Calculated properties

* Ge5 S6 Sn1 (space group #10): r2SCAN avg. NN distance at the S site (6 neighbors) 2.734 Å